AuAlSi2As4 (space group I-4); r²SCAN; ρ: 5.44 g/cc; E$_{compound}$ − E$_{competing}$ phases: 81 meV per atom; cohesive energy: 3.65 eV/atom
HfNb$_{11}$In$_2$Sb$_2$ (hafnium niobium indium antimonide) (space group Fmm2, No. 42); r²SCAN; ρ: 9.23 g/cc; E$_{compound}$ − E$_{competing}$ phases: 40 meV per atom; cohesive energy: 5.63 eV/atom; density of states at the Fermi level: 1.39 per eV per atom
Ag$_2$Au$_2$SiSe$_4$ (space group I222, No. 23); r2SCAN+rVV10; ρ: 7.53 g/cc; E$_{compound}$ − E$_{competing}$ phases: 34 meV per atom; cohesive energy: 3.50 eV/atom
BiIrSe$_3$ (bismuth iridium selenide) (space group Pnma, No. 62); r2SCAN+rVV10; ρ: 9.22 g/cc; E$_{compound}$ − E$_{competing}$ phases: 15 meV per atom; cohesive energy: 4.05 eV/atom
CaPtGe (space group P213); PBEsol; ρ: 7.71 g/cc; E$_{compound}$ − E$_{competing}$ phases: 86 meV per atom; density of states at the Fermi level: 0.208 per eV per atom
Mg$_4$Hg$_2$Si (magnesium mercury silicide) (space group P4/mmm, No. 123); r²SCAN; ρ: 5.98 g/cc; E$_{compound}$ − E$_{competing}$ phases: 63 meV per atom; cohesive energy: 1.93 eV/atom; density of states at the Fermi level: 0.17 per eV per atom
NaBiInF$_6$ (sodium bismuth indium fluoride) (space group F-43m, No. 216); r²SCAN; ρ: 4.27 g/cc; E$_{compound}$ − E$_{competing}$ phases: 324 meV per atom; cohesive energy: 3.59 eV/atom; density of states at the Fermi level: 0.28 per eV per atom
Be$_2$Ge$_5$N$_8$ (space group Pmn2$_1$, No. 31); r²SCAN; ρ: 5.22 g/cc; E$_{compound}$ − E$_{competing}$ phases: 69 meV per atom; cohesive energy: 4.77 eV/atom
Al$_2$SiO$_5$ (space group Imm2, No. 44); r²SCAN; ρ: 3.64 g/cc; E$_{compound}$ − E$_{competing}$ phases: 31 meV per atom; cohesive energy: 6.42 eV/atom [experiment: Al2SiO5 (β): density = 3.25 g/cm³]
MgCd$_2$In$_2$As$_2$Se$_2$S (space group Imm2, No. 44); r²SCAN; ρ: 4.95 g/cc; E$_{compound}$ − E$_{competing}$ phases: 39 meV per atom; cohesive energy: 3.00 eV/atom
Mo$_2$Al$_3$B$_2$ (molybdenum aluminum boride) (space group Cmmm, No. 65); PBEsol; ρ: 5.80 g/cc; E$_{compound}$ − E$_{competing}$ phases: 98 meV per atom; density of states at the Fermi level: 0.38 per eV per atom
Al$_6$Sb$_4$O$_{15}$ (space group P3, No. 143); r²SCAN; ρ: 4.39 g/cc; E$_{compound}$ − E$_{competing}$ phases: 20 meV per atom; cohesive energy: 5.52 eV/atom
CuSe (copper selenide) (space group P-3m1, No. 164); r²SCAN; ρ: 6.01 g/cc; E$_{compound}$ − E$_{competing}$ phases: -21 meV per atom; cohesive energy: 3.41 eV/atom; density of states at the Fermi level: 0.53 per eV per atom [experiment: CuSe (P63/mmc): cohesive energy = 603 kJ/mol, or 3.12 eV per atom (heats of formation); CuSe (klockmannite, P63/mmc): density = 5.99 g/cm³ (natural mineral)]
CaLa$_4$Pb$_2$GeBi (space group C2/m, No. 12); r²SCAN; ρ: 7.23 g/cc; cohesive energy: 4.22 eV/atom; density of states at the Fermi level: 0.341 per eV per atom
MoZnGa3 (space group R-3m, no. 166); r²SCAN; ρ: 6.13 g/cc; E$_{compound}$ − E$_{competing}$ phases: 225 meV per atom; cohesive energy: 3.06 eV/atom; density of states at the Fermi level: 0.68 per eV per atom
Nd$_4$Cd$_{15}$S$_{21}$ (neodymium cadmium sulfide) (space group P31m, No. 157); r²SCAN; ρ: 4.63 g/cc; E$_{compound}$ − E$_{competing}$ phases: 34 meV per atom
Be$_3$PdTe$_4$ (beryllium palladium telluride) (space group P4$_2$/mmc, No. 131); r2SCAN+rVV10; ρ: 5.72 g/cc; E$_{compound}$ − E$_{competing}$ phases: 48 meV per atom; cohesive energy: 3.66 eV/atom
ZrN (zirconium nitride) (space group P6$_3$/mmc, No. 194); r²SCAN; ρ: 7.23 g/cc; cohesive energy: 7.19 eV/atom; density of states at the Fermi level: 0.10 per eV per atom [experiment: ZrN (Fm-3m): density = 7290 kg/m³, or 7.29 g/cm³ (theoretical pore-free density); ZrN (cubic, Fm-3m): cohesive energy = 7.51 eV per atom (atomization energy from thermochemical data at 298 K)]
Ti$_4$NbN$_5$ (titanium niobium nitride) (space group C2/m, No. 12); r²SCAN; ρ: 6.05 g/cc; E$_{compound}$ − E$_{competing}$ phases: 41 meV per atom; cohesive energy: 6.68 eV/atom; density of states at the Fermi level: 0.41 per eV per atom
AlTiNbO$_6$ (aluminum titanium niobium oxide) (space group P4$_2$nm, No. 102); r²SCAN; ρ: 4.72 g/cc; E$_{compound}$ − E$_{competing}$ phases: 36 meV per atom; cohesive energy: 6.65 eV/atom
Zr6Al5C9 (space group P63/mmc); r2SCAN+rVV10; ρ: 5.36 g/cc; E$_{compound}$ − E$_{competing}$ phases: 32 meV per atom; cohesive energy: 6.91 eV/atom; density of states at the Fermi level: 0.12 per eV per atom
Li2SnS2Cl2 (space group R-3m); r²SCAN; ρ: 2.88 g/cc; cohesive energy: 3.47 eV/atom
SrThV2O6 (space group P21/m); r2SCAN+U; ρ: 7.11 g/cc; E$_{compound}$ − E$_{competing}$ phases: 1 meV per atom
Li$_4$TeO$_5$ (space group I4/m, No. 87); r²SCAN; ρ: 4.27 g/cc; E$_{compound}$ − E$_{competing}$ phases: 21 meV per atom; cohesive energy: 4.16 eV/atom
Ca3Al2Ge3O12 (space group I41/acd); r²SCAN; ρ: 4.37 g/cc; E$_{compound}$ − E$_{competing}$ phases: 50 meV per atom; cohesive energy: 5.69 eV/atom [experiment: Ca3Al2Ge3O12 (garnet, Ia-3d): density = 4.37 g/cm³ (powder, buoyancy in n-octane)]
MgNi$_2$V$_2$O$_8$ (magnesium nickel vanadium oxide) (space group Cmce, No. 64); r²SCAN; ρ: 4.45 g/cc; E$_{compound}$ − E$_{competing}$ phases: -3 meV per atom; cohesive energy: 5.58 eV/atom
InN (indium nitride) (space group P3m1, No. 156); r²SCAN; ρ: 7.40 g/cc; cohesive energy: 3.52 eV/atom; density of states at the Fermi level: 0.005 per eV per atom [experiment: InN (P63mc): cohesive energy = 3.86 eV per atom (heats of formation); InN (hexagonal, P63mc): density = 6.88 g/cm³ (298 K)]
TlFeOF$_2$ (space group P4/mmm, No. 123); r2SCAN+U; ρ: 7.67 g/cc; E$_{compound}$ − E$_{competing}$ phases: 124 meV per atom
TiCoRuAl (space group F-43m); PBEsol; ρ: 7.62 g/cc; E$_{compound}$ − E$_{competing}$ phases: -29 meV per atom; density of states at the Fermi level: 0.05 per eV per atom
Pt3AuIn7Sn (space group R3m); r2SCAN+rVV10; ρ: 10.74 g/cc; E$_{compound}$ − E$_{competing}$ phases: 4 meV per atom; cohesive energy: 4.19 eV/atom; density of states at the Fermi level: 0.32 per eV per atom
Ti$_3$Ge (titanium germanide) (space group Pm-3m, No. 221); r2SCAN+rVV10; ρ: 5.67 g/cc; E$_{compound}$ − E$_{competing}$ phases: 87 meV per atom; cohesive energy: 5.13 eV/atom; density of states at the Fermi level: 0.83 per eV per atom
V$_5$W$_5$Si$_6$ (vanadium tungsten silicide) (space group Cm, No. 8); r²SCAN; ρ: 10.18 g/cc; E$_{compound}$ − E$_{competing}$ phases: 41 meV per atom; cohesive energy: 6.11 eV/atom; density of states at the Fermi level: 0.63 per eV per atom